Computed values

Q: What does HSE06@PBE give for the (11-20) surface of MgZnO2 in P3m1 (4.9 Å film)?
A: The electron affinity is 3.2 eV.